Calculated properties

1. trigonal CrMoS2Se2 in P3m1, +2.4% biaxial strain parallel to (0001), zero out-of-plane strain: rev-vdW-DF2 mean nearest-neighbor separation 2.419 angstrom, d_min(Mo–first shell) 2.422 angstrom, longest Mo–neighbour distance in the first coordination sphere 2.540 angstrom
2. WHfO4 in Pmn21, on the lattice of WTiO4: DFT-PBE mean nearest-neighbor separation 1.972 angstrom, average nearest-neighbor distance at the 6-coordinate Hf site 2.025 angstrom
3. trigonal Al3As2Sb in P3m1, lattice fixed to that of Ga3As2Sb: DFT-PBEsol mean nearest-neighbor separation 2.481 angstrom, average nearest-neighbor distance at the 4-coordinate Al site 2.522 angstrom
4. rhombohedral AgTe3 in R3m, lattice fixed to that of InTe3: DFT-PBEsol mean nearest-neighbor separation 2.925 angstrom, average nearest-neighbor distance at the 6-coordinate Ag site 2.865 angstrom
5. cubic SnAg2Li in Fm-3m, lattice fixed to that of LiPd2Sn: DFT-PBEsol mean nearest-neighbor separation 2.708 angstrom, average nearest-neighbor distance at the 8-coordinate Ag site 2.708 angstrom
6. TaTiS2Te2, two-dimensional crystal, -1% equibiaxial in-plane strain: DFT-PBEsol mean nearest-neighbor separation 2.531 angstrom, thickness excluding van der Waals radii 3.821 angstrom, d_min(Ta–first shell) 2.444 angstrom, longest Ta–neighbour distance in the first coordination sphere 2.444 angstrom
7. tetragonal Ti2PbSrO6 in P4/mmm, lattice fixed to that of SrCaTi2O6: DFT-PBEsol mean nearest-neighbor separation 2.087 angstrom, average nearest-neighbor distance at the 12-coordinate Pb site 2.754 angstrom
8. wurtzite AlSb in P63mc, +2.4% biaxial strain parallel to (11-20), zero out-of-plane strain: DFT-PBE mean nearest-neighbor separation 2.729 angstrom, d_min(Al–first shell) 2.729 angstrom, longest Al–neighbour distance in the first coordination sphere 2.762 angstrom
9. rhombohedral Mg2Ag2CO in R3m, lattice fixed to that of Na2Mg2CO: DFT-PBEsol mean nearest-neighbor separation 2.281 angstrom, average distance from the Ag site to the atoms in its nearest-neighbour shell 2.649 angstrom
10. Cr3P in I-4, +1.5% biaxial strain in the (001) plane, other dimensions held: DFT-PBE (remark: doubtful) mean nearest-neighbor separation 2.327 angstrom, d_min(Cr–first shell) 2.321 angstrom, longest Cr–neighbour distance in the first coordination sphere 2.926 angstrom
11. cubic FeZrPb2O6 in Fm-3m: DFT-PBE (remark: doubtful) mean nearest-neighbor separation 2.100 angstrom, a-axis lattice constant 7.978 angstrom, average nearest-neighbor distance at the 12-coordinate Pb site 2.822 angstrom
12. trigonal Mo4STe7 in P3m1, +0.75% shear, axes [1-100] and [11-20]: rev-vdW-DF2 mean nearest-neighbor separation 2.679 angstrom, d_min(Te–first shell) 2.718 angstrom, longest Te–neighbour distance in the first coordination sphere 2.742 angstrom
13. monoclinic Na5In3O4 in C2/m, lattice fixed to that of In3Ag5O4: DFT-PBE mean nearest-neighbor separation 2.159 angstrom, average nearest-neighbor distance at the 2-coordinate Na site 2.154 angstrom
14. SbBN2 in P-6m2, on the lattice of AlBN2: rVV10 mean nearest-neighbor separation 1.662 angstrom, average nearest-neighbor distance at the 3-coordinate Sb site 1.662 angstrom
15. monoclinic Ni2Pt2GeSi3 in Pm, -2.4% biaxial strain parallel to (010), zero out-of-plane strain: DFT-PBEsol mean nearest-neighbor separation 2.340 angstrom, d_min(Ni–first shell) 2.319 angstrom, longest Ni–neighbour distance in the first coordination sphere 2.840 angstrom
16. orthorhombic TiSi in Cmmm, +1% biaxial strain parallel to (010), zero out-of-plane strain: DFT-PBEsol mean nearest-neighbor separation 2.650 angstrom, d_min(Si–first shell) 2.650 angstrom, longest Si–neighbour distance in the first coordination sphere 2.811 angstrom
17. NbSSe, two-dimensional crystal, +3% equibiaxial in-plane strain: DFT-PBEsol mean nearest-neighbor separation 2.522 angstrom, thickness excluding van der Waals radii 3.153 angstrom, d_min(S–first shell) 2.473 angstrom, longest S–neighbour distance in the first coordination sphere 2.473 angstrom
18. Sn2Ge2SSe3 in Pm, +0.75% shear strain between [001] and [100]: r2SCAN+rVV10 mean nearest-neighbor separation 2.581 angstrom, d_min(Se–first shell) 2.523 angstrom, longest Se–neighbour distance in the first coordination sphere 2.804 angstrom
19. Fe2Ru3Ni3 in Pmmm, on the lattice of Fe2Co3Ni3: DFT-PBEsol mean nearest-neighbor separation 2.448 angstrom, average nearest-neighbor distance at the 12-coordinate Ru site 2.470 angstrom
20. trigonal Mo2W2Se3Te5 in P3m1, +3.38% shear, axes [1-100] and [0001]: rev-vdW-DF2 mean nearest-neighbor separation 2.642 angstrom, d_min(Te–first shell) 2.718 angstrom, longest Te–neighbour distance in the first coordination sphere 2.734 angstrom
21. cubic SnNi2Mo in Fm-3m, +1.5% biaxial strain parallel to (001), zero out-of-plane strain: DFT-PBEsol mean nearest-neighbor separation 2.647 angstrom, d_min(Ni–first shell) 2.647 angstrom, longest Ni–neighbour distance in the first coordination sphere 2.647 angstrom
22. CdZnW2O8 in P2, +1.6% uniaxial strain along [001], other dimensions held: DFT-PBE mean nearest-neighbor separation 1.911 angstrom, d_min(W–first shell) 1.802 angstrom, longest W–neighbour distance in the first coordination sphere 2.124 angstrom
23. tetragonal ZrHfO4 in P-4m2, +3% [001] uniaxial strain, lateral dimensions fixed: DFT-PBE mean nearest-neighbor separation 2.063 angstrom, d_min(Hf–first shell) 2.057 angstrom, longest Hf–neighbour distance in the first coordination sphere 2.057 angstrom
24. tetragonal SnZnCu2S4 in I-42m, +1.5% shear, axes [110] and [001]: DFT-PBEsol mean nearest-neighbor separation 2.303 angstrom, d_min(Sn–first shell) 2.440 angstrom, longest Sn–neighbour distance in the first coordination sphere 2.447 angstrom